First-principles data

Within ωB97M-V//ωB97X-D3(BJ), gaseous HfF4(NH3) (name: amminetetrafluorohafnium) (remark: the ion is at best metastable) is found to have a Hf(5d) character of the attached electron's orbital after anion fragmentation of 50 %, a Hf(6s) character of the attached electron's orbital after anion fragmentation of 41 %, an excess-electron MO character beyond the occupied free-atom AO shells in the dissociated anion of 5 % and an excess-electron orbital RMS radius, dissociated anion of 1.8 Å.